DFT results

Within LAK, Sb substituting for Te in K2TeS3 [P21/c] (1 in 4) is found to have a net spin magnetic moment per cell of 1 μB and a maximum spin magnetic moment on a single atom of 0.168 μB.
Mg2HgZnSe4 [I-4] was studied in HSE06, where its calculated band gap equals 2.23 eV.
Within HSE06, Na substituting for Ca in a sheet of CaTlBr3 (1 in 6) (remark: doubtful) is found to have a VBM depth below vacuum of 6.57 eV.
Within r²SCAN, intermetallic Pd3Ga [P6_3/mmc, No. 194] is found to have a ΔEf of -0.46 eV per atom.
A P atom occupying an As lattice site (P_As) (site 1 of 2) in Al4As3Sb [I-42m, No. 121] (1/15 substitution) was studied in GW (G0W0 from r2SCAN), where its calculated max. energy gap near EF equals 1.764 eV and its calculated HOMO-LUMO gap equals 1.764 eV.
Within GGA-PBEsol, the (10-10) surface of Li2TlAsI6 [R-3] (8.3 Å film) is found to have an electron affinity (EA) of 4.70 eV.
A Sc atom occupying a Ca lattice site (Sc_Ca) in intermetallic Ca4AlSn3 [C2/c, No. 15] (1/16 substitution) was studied in r²SCAN, where its ΔE_sub equals 0.65 eV.
La2AlSi (lanthanum aluminum silicide) [P2_1/m, No. 11] was studied in r²SCAN, where its volume per atom equals 27.7 Å^3/atom.